DFT results

breaking of the Si-N bond by HF2⁻(aq) in SiN_x modeled as the cluster Si(OH)3-NHSiF3, 3 added explicit waters, c(etchant) = 1 mol/L, along the associative path; ωB97M-V/C-PCM//B3LYP-D4 (remark: this method missed its lab check; the change with temperature is unreliable; a lower path may exist; ωB97M-V's Si-N barriers are far below those from measured etch rates); log10 k (Eyring, per bond, k in s⁻¹, 80 °C, 1 M etchant) 0.0
Si(SiH3)(OH)2-SiH3 + HF2⁻ + NH4⁺ (aqueous Si–Si cleavage, Si cluster model), 3 additional explicit water molecules, 1 M preassociated etchant, associative pathway; r2SCAN-D4/SMD//B3LYP-D4 (remark: this method missed its lab check; the change with temperature is unreliable); log10 k (Eyring, per bond, k in s⁻¹, 80 °C, 1 M preassociated etchant) 3.6
F⁻ attack on Si(OH)3-CH2SiH3 (a cluster representing SiC or SiCO) with Si–C cleavage in water, 2 added explicit waters, c(etchant) = 1 mol/L, along the associative path; LC-ωPBE-D3(BJ)/SMD//B3LYP-D4 (remark: this method missed its lab check; the change with temperature is unreliable); log10 k (Eyring, per bond, k in s⁻¹, 80 °C, 1 M etchant) -8.7
the aqueous cleavage of the Si-O bond of Si(OSiH3)2(CH3)-OSiH3 (a cluster model of a low-k organosilicate) by H2F3⁻, 3 further explicit waters, etchant at 1 mol/L, associative path; r2SCAN-D4/SMD//B3LYP-D4 (remark: this method missed its lab check; the change with temperature is unreliable); log10 k (Eyring, per bond, k in s⁻¹, 80 °C, 1 M etchant) 2.3
aqueous cleavage of the Si-O bond of Si(CH2Cl)(OH)2-OSiH3 (a cluster model of a low-k film or a silane's monolayer) by HF, 3 added explicit waters, c(etchant) = 1 mol/L, along the associative path; LC-ωPBE-D3(BJ)/SMD//B3LYP-D4 (remark: this method missed its lab check; the change with temperature is unreliable); log10 k (Eyring, per bond, k in s⁻¹, 80 °C, 1 M etchant) 2.9
Si–O bond cleavage in SiF3-OSi(OH)3 (a cluster model of SiO2) by HF in aqueous solution, 3 added explicit waters, c(etchant) = 1 mol/L, along the associative path; PBE0-D3(BJ)/SMD//B3LYP-D4 (remark: this method missed its lab check; the change with temperature is unreliable); log10 k (Eyring, per bond, k in s⁻¹, 80 °C, 1 M etchant) 7.0
aqueous-phase silicon–nitrogen bond hydrolysis assisted by H3PO4 in silicon nitride modeled as the Si(NHSiH3)2(NH2)-NHSiH3 cluster, 3 added explicit waters, c(etchant) = 1 mol/L, along the associative path; ωB97M-V/C-PCM//B3LYP-D4 (remark: this method missed its lab check; the change with temperature is unreliable; probably overstates the barrier, as another protonated group would leave first; another path, with a much lower barrier, may be taken instead; ωB97M-V's Si-N barriers are far below those from measured etch rates); log10 k (Eyring, per bond, k in s⁻¹, 80 °C, 1 M etchant) 4.6; log10 k (Eyring, per bond, k in s⁻¹, 160 °C, 1 M etchant) 3.9
the aqueous cleavage of the Si-O bond of Si(OCH3)2(CH2CH2CH3)-OCH3 by OH⁻, 3 further explicit waters, etchant at 1 mol/L, associative path; r2SCAN-D4/SMD//B3LYP-D4 (remark: this method missed its lab check; the change with temperature is unreliable); log10 k (Eyring, per bond, k in s⁻¹, 80 °C, 1 M etchant) -0.3
Si–O bond cleavage in Si(OH)3-OSiH3 (a cluster model of SiO2) by HF2⁻ in aqueous solution, no further explicit waters, etchant at 1 mol/L, associative path; PBE0-D3(BJ)/SMD//B3LYP-D4 (remark: this method missed its lab check; the change with temperature is unreliable; with so few waters the separated reactants lie too high, so the etchant seems too reactive); log10 k (Eyring, per bond, k in s⁻¹, 80 °C, 1 M etchant) 6.6
aqueous oxidation of the Si-Si bond of Si(SiH3)(CH3)(OH)-SiH3 (a cluster model of silicon with carbon) by H2O2, microsolvated by 3 additional H2O, c(etchant) = 1 mol/L, oxidation in multiple steps; LC-ωPBE-D3(BJ)/SMD//B3LYP-D4 (remark: this method missed its lab check; the change with temperature is unreliable); log10 k (Eyring, per bond, k in s⁻¹, 80 °C, 1 M etchant) -9.8
Si–Ge bond cleavage in SiF3-GeH3 (a cluster model of SiGe) by OH⁻ in aqueous solution, 3 added explicit waters, c(etchant) = 1 mol/L, along the associative path; LC-ωPBE-D3(BJ)/SMD//B3LYP-D4 (remark: this method missed its lab check; the change with temperature is unreliable; ωB97M-V's barriers for Ge and SiGe are far above those from measured etch rates); log10 k (Eyring, per bond, k in s⁻¹, 80 °C, 1 M etchant) 1.7
aqueous cleavage of the Al-N bond of Al(OH)2(H2O)-NHAl(OH)2(H2O) (a cluster model of AlN) by H2O2 (keeping its O-O bond), 3 additional explicit water molecules, 1 M etchant, pathway in which the metal first binds the incoming group; LC-ωPBE-D3(BJ)/SMD//B3LYP-D4 (remark: this method missed its lab check; the change with temperature is unreliable; the metal has fewer neighbors than in many solids, so may react far more easily than its film; the metal may hold too few waters; ωB97M-V's barriers on metals are below measured ones; forms with a further bridge, which can be much lower, were left out); log10 k (Eyring, per bond, k in s⁻¹, 80 °C, 1 M etchant) 1.7